Calculations on Zr3BBi [#63] with DFT-r2SCAN yield a ⟨q_Bader⟩(Zr) of 1.27 e, a ⟨q_Bader⟩(B) of -2.22 e and a ⟨q_Bader⟩(Bi) of -1.59 e. With r2SCAN+U, we obtain for Fe3Cr2Sb(PO4)6 [#1] a ⟨q_Bader⟩(Fe) of 2.06 e, a ⟨q_Bader⟩(Cr) of 1.61 e, a ⟨q_Bader⟩(Sb) of 3.24 e, a ⟨q_Bader⟩(P) of 3.90 e and a ⟨q_Bader⟩(O) of -1.50 e. Calculations on VMoRhIr [Pmmm] with DFT-r2SCAN yield a ⟨q_Bader⟩(V) of 1.14 e, a ⟨q_Bader⟩(Mo) of 0.67 e, a ⟨q_Bader⟩(Rh) of -0.69 e and a ⟨q_Bader⟩(Ir) of -1.12 e. With DFT-r2SCAN, we obtain for Ba2Au15Sn2 [#166] a ⟨q_Bader⟩(Ba) of 1.40 e, a ⟨q_Bader⟩(Au) of -0.24 e and a ⟨q_Bader⟩(Sn) of 0.44 e. With r2SCAN+U, we obtain for orthorhombic Cr2Mo3O12 a ⟨q_Bader⟩(Cr) of 2.01 e, a ⟨q_Bader⟩(Mo) of 2.81 e and a ⟨q_Bader⟩(O) of -1.04 e. With DFT-r2SCAN, we obtain for MgNiPtIn [F-43m] a ⟨q_Bader⟩(Mg) of 1.62 e, a ⟨q_Bader⟩(Ni) of -0.43 e, a ⟨q_Bader⟩(Pt) of -1.69 e and a ⟨q_Bader⟩(In) of 0.51 e. Calculations on Ca4CuZn [P4/mmm] with DFT-r2SCAN yield a ⟨q_Bader⟩(Ca) of 1.13 e, a ⟨q_Bader⟩(Cu) of -2.15 e and a ⟨q_Bader⟩(Zn) of -2.39 e. With DFT-r2SCAN, we obtain for Ti3Ni5 [P4/mmm] a ⟨q_Bader⟩(Ti) of 1.39 e and a ⟨q_Bader⟩(Ni) of -0.83 e. With DFT-r2SCAN, we obtain for Ti2VZn [#123] a ⟨q_Bader⟩(Ti) of 0.92 e, a ⟨q_Bader⟩(V) of -0.68 e and a ⟨q_Bader⟩(Zn) of -1.16 e. Calculations on LaMgPd4Sb2 [#166] with DFT-r2SCAN yield a ⟨q_Bader⟩(La) of 1.60 e, a ⟨q_Bader⟩(Mg) of 1.61 e, a ⟨q_Bader⟩(Pd) of -0.78 e and a ⟨q_Bader⟩(Sb) of -0.05 e. Calculations on Ca3TaNb3N8 [#166] with DFT-r2SCAN yield a ⟨q_Bader⟩(Ca) of 1.43 e, a ⟨q_Bader⟩(Ta) of 2.51 e, a ⟨q_Bader⟩(Nb) of 2.28 e and a ⟨q_Bader⟩(N) of -1.70 e. Calculations on Gd5YN6 [#12] with DFT-r2SCAN yield a ⟨q_Bader⟩(Gd) of 1.85 e, a ⟨q_Bader⟩(Y) of 1.97 e and a ⟨q_Bader⟩(N) of -1.87 e.